- Rh-substituted IrAl(110) (one Al replaced in the terminating Al/Ir plane): rev-vdW-DF2 Rh height above the topmost atoms of the clean surface -0.01 Å, off-site displacement of Rh 0.01 Å, Rh–Ir nearest-neighbour distance 2.67 Å, Rh–Al nearest-neighbour distance 2.89 Å, Bader effective charge of Rh -0.12 e, maximum displacement of the host atoms 0.11 Å